DFT results

cubic perovskite BaTiO3, (001)-plane biaxial strain: +1.6%
functional: HSE06
calculated band gap: 2.97 eV
observed: unstrained BaTiO3 (Pm-3m): band gap = 3.41 eV (thermal gap from high-temperature equilibrium conductivity (above 600 C), conductivity minimum vs PO2)

CuGaSSe (Pmm2)
functional: PET-OMAD-S+D3(BJ) (machine-learned potential)
remark: without LO-TO splitting
maximum zone-center phonon frequency (no LO-TO splitting): 331 1/cm

Sn2SeS (Pmc21)
functional: LDA
calculated band gap: 0.55 eV

Cs2Se (P63/mmc), at a pressure of 2 GPa
functional: PET-OMAD-S (machine-learned potential)
atomic volume: 35.5 Å3/atom

wurtzite AlSb, (11-20)-plane biaxial strain: +1.2%
functional: HSE06@PBE
calculated band gap: 1.46 eV
observed: unstrained AlSb (zincblende, F-43m): band gap = 1.6 eV (0 K)

ordered Ge0.25Si0.75O2 (P312)
functional: MACE-MPA-0+D3(BJ) (machine-learned potential)
atomic volume: 16.2 Å3/atom

B6P5As (Cm)
functional: r2SCAN
density: 3.408 g cm⁻³
mean NN distance: 1.965 Å
a-axis length: 14.10 Å
b-axis length: 3.234 Å
unit-cell parameter c: 6.469 Å
conventional unit-cell parameter β: 103.3 °

RuNbN2 (P2/m)
functional: PET-OMat-S (machine-learned potential)
formation energy per atom: -0.18 eV per atom